DFT results

| compound | symmetry | system | functional | surface formation energy [J/m2] |
|---|---|---|---|---|
| (110)-oriented Ti₂Ni₃Si₄ surface | Cmce | 9.4 Å thick film | DFT (r2SCAN) | 1.95 |